Simulation summary

At the r2SCAN+rVV10 level, a (10-10)-oriented surface of rhombohedral NaLa6OsI12 (R-3, No. 148) (terminated by I over I, I, La, I, La, I, I, La and NaOs) shows a surface energy γ of 0.24 J/m². According to r2SCAN, a (110)-oriented surface of orthorhombic Co3Al2B2 (Cmmm, No. 65) (terminated by a half-occupied layer of Co over Co and B) has a surface energy γ of 2.63 J/m². At the r2SCAN level, a (001)-oriented surface of tetragonal HfNi2Si2 (I4/mmm, No. 139) (terminated by a half-occupied layer of Hf over Si) shows a surface energy γ of 2.33 J/m². At the r2SCAN level, a (111)-oriented surface of orthorhombic CaRh2B2 (Fddd, No. 70) (terminated by Ca over B) shows a surface energy γ of 1.45 J/m².